{"formula": "trigonal Cs₂PtC₂ (101̄0) grown on hexagonal MnTe (101̄2)", "xc": "r2SCAN+rVV10", "work of separation per unit area [J/m^2]": 0.230, "shortest nearest-neighbour distance across the interface [Å]": 3.92, "interface dipole Δ [eV]": -1.76}
{"formula": "Fm-3m CaS(100) on Pm-3m PbTiO3(100)", "xc": "r2SCAN+rVV10", "work of separation per unit area [J/m^2]": 1.71, "shortest nearest-neighbour distance across the interface [Å]": 2.44, "interface dipole Δ [eV]": 0.314}
{"formula": "cubic LaS (100) grown on tetragonal CdSnP₂ (100)", "xc": "r2SCAN+rVV10", "remark": "this method failed a lab check: work of separation", "work of separation per unit area [J/m^2]": 1.24}
{"formula": "Fm-3m KI(110) on C2/m As2Te3(001)", "xc": "r2SCAN+rVV10", "work of separation per unit area [J/m^2]": 0.226, "shortest nearest-neighbour distance across the interface [Å]": 3.31, "interface dipole Δ [eV]": -0.676}
{"formula": "B2 NdZn (110) grown on cubic AuZn (110)", "xc": "r2SCAN+rVV10", "work of separation per unit area [J/m^2]": 2.37, "shortest nearest-neighbour distance across the interface [Å]": 2.54, "interfacial contact potential [eV]": -1.55}
{"formula": "orthorhombic Ta₅B₆ (111) grown on tetragonal ZrH₂ (101)", "xc": "r2SCAN+rVV10", "work of separation per unit area [J/m^2]": 3.27, "shortest nearest-neighbour distance across the interface [Å]": 1.91, "interfacial contact potential [eV]": 0.539}
{"formula": "tetragonal TaO₂ (100) grown on scheelite-type CaZnF₄ (112)", "xc": "r2SCAN+rVV10", "remark": "this method failed a lab check: work of separation", "work of separation per unit area [J/m^2]": 1.52}
{"formula": "monoclinic HgCdO₂ (100) grown on hexagonal AlN (101̄0)", "xc": "r2SCAN+rVV10", "work of separation per unit area [J/m^2]": 1.28, "shortest nearest-neighbour distance across the interface [Å]": 1.81, "interface dipole Δ [eV]": 0.104}
{"formula": "orthorhombic Cu₂GeTe₃ (010) grown on monoclinic Zn₂V₂O₇ (110)", "xc": "r2SCAN+rVV10", "remark": "this method failed a lab check: work of separation", "work of separation per unit area [J/m^2]": 0.394}
{"formula": "Pm-3m NbO(110) on Fm-3m Cu(110), fit 3", "xc": "r2SCAN+rVV10", "work of separation per unit area [J/m^2]": 1.96, "shortest nearest-neighbour distance across the interface [Å]": 1.98, "interfacial contact potential [eV]": -1.82}
{"formula": "orthorhombic TiSi (001) grown on hexagonal LiO (101̄0)", "xc": "r2SCAN+rVV10", "remark": "this method failed a lab check: work of separation", "work of separation per unit area [J/m^2]": 2.34}
{"formula": "TiO₂ (112) (I4₁/amd) grown on monoclinic Lu₂WO₆ (100)", "xc": "r2SCAN+rVV10", "work of separation per unit area [J/m^2]": 1.41, "shortest nearest-neighbour distance across the interface [Å]": 1.95, "interface dipole Δ [eV]": 1.26}
{"formula": "t-ZrO₂ (001) grown on cubic AlAs (100)", "xc": "r2SCAN+rVV10", "work of separation per unit area [J/m^2]": 1.48, "shortest nearest-neighbour distance across the interface [Å]": 1.78, "interface dipole Δ [eV]": -1.59}
{"formula": "Fm-3m PbS(100) on R-3 CaPdF6(11-20)", "xc": "r2SCAN+rVV10", "work of separation per unit area [J/m^2]": 1.04, "shortest nearest-neighbour distance across the interface [Å]": 2.23, "interface dipole Δ [eV]": -2.45}
{"formula": "orthorhombic SiSe₂ (110) grown on tetragonal PbTiO₃ (100)", "xc": "r2SCAN+rVV10", "work of separation per unit area [J/m^2]": 0.288, "shortest nearest-neighbour distance across the interface [Å]": 2.88, "interface dipole Δ [eV]": -0.320}
{"formula": "tetragonal AlInP₂ (100) [zincblende (110)] grown on tetragonal BaMoO₄ (001), coincidence cell 2", "xc": "r2SCAN+rVV10", "work of separation per unit area [J/m^2]": 0.873, "shortest nearest-neighbour distance across the interface [Å]": 1.84, "interface dipole Δ [eV]": 1.65}
{"formula": "rhombohedral Bi₄Se₃ (0001) grown on rhombohedral Ga₂O₃ (0001)", "xc": "r2SCAN+rVV10", "remark": "this method failed a lab check: work of separation", "work of separation per unit area [J/m^2]": 0.479}
{"formula": "Fm-3m Au(111) on P-3m1 ThCu2P2(0001)", "xc": "r2SCAN+rVV10", "remark": "this method failed a lab check: work of separation", "work of separation per unit area [J/m^2]": 1.68}
{"formula": "orthorhombic GdScO₃ (100) grown on cubic KMgF₃ (110)", "xc": "r2SCAN+rVV10", "work of separation per unit area [J/m^2]": 2.15, "shortest nearest-neighbour distance across the interface [Å]": 2.02, "interface dipole Δ [eV]": -0.0898}
{"formula": "Fe (110) on MoN (101̄0)", "xc": "r2SCAN+rVV10", "interface separation energy [J/m^2]": 3.57, "work of adhesion (capped at twice the metal surface energy) [J/m^2]": 3.57, "equilibrium contact angle [°]": 75.1, "interface distance d_int [Å]": 1.64}
{"formula": "Fm-3m Ca(111) on R-3m KLaTe2(0001), fit 2", "xc": "r2SCAN+rVV10", "remark": "this method failed a lab check: work of separation", "work of separation per unit area [J/m^2]": 0.150}
{"formula": "body-centered cubic W (110) grown on hexagonal YCuO₂ (101̄0)", "xc": "r2SCAN+rVV10", "remark": "this method failed a lab check: work of separation", "work of separation per unit area [J/m^2]": 1.76}
{"formula": "Ni (111) on SrO (110)", "xc": "r2SCAN+rVV10", "remark": "this method failed a lab check: a work of adhesion's change between two substrates", "interface separation energy [J/m^2]": 1.52, "work of adhesion (capped at twice the metal surface energy) [J/m^2]": 1.52, "equilibrium contact angle [°]": 113}
{"formula": "R-3m SnSb2Te4(0001) on P212121 BaGeO3(001)", "xc": "r2SCAN+rVV10", "work of separation per unit area [J/m^2]": 0.277, "shortest nearest-neighbour distance across the interface [Å]": 3.10, "interface dipole Δ [eV]": 0.327}